First-principles data

WC gives the Au_{Hg} defect in hexagonal mercury zinc sulfide (HgZnS2) (P63mc, No. 186) (1 in 8) (remark: doubtful: the moment doesn't fit the electron count, so bands are partly filled on this k-mesh) a total magnetic moment per cell of 0.555 μB and a maximum spin magnetic moment on a single atom of 0.134 μB.

DFT (PBEsol) predicts that tetragonal rutile SnO2 (100) (4.8 Å film) has a mean NN distance of 2.019 angstrom, a distance between the top and bottom atomic planes of the slab of 4.459 angstrom and a shortest interatomic contact of 2.013 angstrom.

revPBE predicts that a 2D slab of monoclinic zirconium tin sulfide (ZrSnS4) (P2/m, No. 10) (2 layers) has a theoretical E_gap of 0.16 eV.

DFT (PBEsol) predicts that the (110) surface of AuGaAl (P4mm) (6.5 Å film) has a mean NN distance of 2.604 angstrom, a distance between the top and bottom atomic planes of the slab of 4.530 angstrom and a shortest interatomic contact of 2.536 angstrom.

mBJ gives monoclinic Mg2SiGeN4 (Pc, No. 7) a theoretical E_gap of 4.53 eV.

DFT (PBEsol) gives the Br_{Te} defect (3-fold site) in a sheet of bismuth telluride (Bi2Te3) (16.7% Br) (remark: doubtful) an E_vac − E_F of 4.21 eV.

GFN1-xTB (tight binding) gives the neutral V_{S} defect (site 1 of 3) in hexagonal Ti6SeS5 (P-6m2, No. 187) (36-atom cell) a mean density of states in a window of roughly ±0.4 eV centred on E_F of 2.995 states/eV per atom.

DFT-LDA gives monoclinic Pd-Au compound PdAu4 (C2/m, No. 12) (remark: doubtful: it includes the strain energy of another functional's geometry) a formation energy of -0.05 eV/atom.